DFT results

## InGaSe2 (Cm), sheet, 2 layers
r2SCAN results
remark: doubtful
electron affinity: 4.29 eV

## Mo2Se2STe, sheet
LDA results
electron affinity: 3.95 eV